First-principles data

crystal & symmetry & case & method & remark & result \\
\hline
MoSi2-type Ti$_2$Pd & I4/mmm & - & r2SCAN+D3(BJ)-ATM & - & electronic DOS in a window of about ±0.4 eV centered on the Fermi energy 0.678 states/eV per atom \\
IrPdNi2Si2 & P4mm & neutral Pd-on-Ir antisite, 24-atom cell & DFT-LDA & - & electronic DOS in a window of about ±0.4 eV centered on the Fermi energy 0.319 states/eV per atom \\
tetragonal IrCo$_{14}$Ni & P4/mmm & neutral cobalt vacancy (VCo) (site 5 of 5), 32-atom cell & GAM & - & electronic DOS in a window of about ±0.4 eV centered on the Fermi energy 1.105 states/eV per atom; spin polarization near the Fermi level -73.90 %; total spin moment per cell 51.05 μB; largest atomic spin magnetic moment 1.857 μB \\
monoclinic ordered Ta$_{0.5}$Nb$_{0.5}$AsSe & C2/c & - & AM05 & - & electronic DOS in a window of about ±0.4 eV centered on the Fermi energy 0.601 states/eV per atom \\
tetragonal Ba$_2$LaTi$_2$O$_7$ & I4/mmm & neutral oxygen vacancy (VO) (site 3 of 3), 24-atom cell & DFT-LDA & - & electronic DOS in a window of about ±0.4 eV centered on the Fermi energy 0.398 states/eV per atom \\
shandite-type Co$_3$Sn$_2$S$_2$ & - & neutral sulfur vacancy (VS), 28-atom cell & r2SCAN meta-GGA & - & electronic DOS in a window of about ±0.4 eV centered on the Fermi energy 0.406 states/eV per atom; spin polarization near the Fermi level 18.21 %; total spin moment per cell 8.016 μB; largest atomic spin magnetic moment 1.601 μB \\
Sr2NiCuSb2 & P-6m2 & neutral Sb vacancy (next to 3 Cu), 24-atom cell & HSE06 hybrid DFT & doubtful & electronic DOS in a window of about ±0.4 eV centered on the Fermi energy 0.191 states/eV per atom \\
cubic Ni$_6$In$_2$N & Fm$\bar{3}$m & - & r2SCAN+rVV10 & doubtful: the average over energy may be far from the value at the Fermi level itself, and can even change the other way & electronic DOS in a window of about ±0.4 eV centered on the Fermi energy 0.575 states/eV per atom \\
tetragonal ordered SrMgSi$_{0.5}$Ge$_{0.5}$ & P4mm & substitutional zinc on the magnesium site (ZnMg), 1 in 8 & r2SCAN meta-GGA & - & electronic DOS in a window of about ±0.4 eV centered on the Fermi energy 0.096 states/eV per atom \\
Zr2Ti2Se5Te3 & P1 & Bi substituting for Te (site 2 of 3), 1 in 9 & HSEsol & - & electronic DOS in a window of about ±0.4 eV centered on the Fermi energy 0.284 states/eV per atom \\
Ag3Zn3Al2 & C2/m & - & HSE06 hybrid DFT & - & electronic DOS in a window of about ±0.4 eV centered on the Fermi energy 0.213 states/eV per atom \\
tetragonal MgAuSb & I$\bar{4}$m2 & under -2% of biaxial strain in the (001) plane & DFT (PBEsol) & - & electronic DOS in a window of about ±0.4 eV centered on the Fermi energy 0.188 states/eV per atom \\